Simulation summary

HSE06+D3(BJ) predicts that IrSF (P3m1) has a theoretical VBM–CBM gap of 2.28 eV.

HISS gives the Sn$_2$Te$_5$(100) surface (C2/m) (5.8 Å thick film) a theoretical VBM–CBM gap of 1.72 eV.

DFT-HSE06 gives ordered CdS$_{0.75}$Te$_{0.25}$ (Cm) a theoretical VBM–CBM gap of 0.69 eV.

HISS predicts that the SrNi$_2$Si$_2$(101) surface (I4/mmm) (3.7 Å thick film) has a theoretical VBM–CBM gap of 0.00 eV.

HSE06+D3(BJ) predicts that an atomically thin sheet of Sb$_6$S$_4$Se$_2$Te$_3$ (Cm) (1-layer-thick film) has a theoretical VBM–CBM gap of 1.03 eV.

AM05 predicts that the Ruddlesden–Popper NaLaTiO$_4$(100) surface (7.5 Å thick film) has a theoretical VBM–CBM gap of 3.05 eV.

r2SCAN+SOC gives the (11-20) surface of Sc2Zr3Zn2 (R3m) (9.5 Å film) a theoretical VBM–CBM gap of 0.00 eV.

HSE12s predicts that Sc5GeS5 (C2/m) has a theoretical VBM–CBM gap of 0.00 eV.